| Compound | Space group | Theory | Bulk elastic modulus [GPa] |
|---|---|---|---|
| Co₃W | Pm-3n | PET-OMat-S (machine-learned potential) | 235 |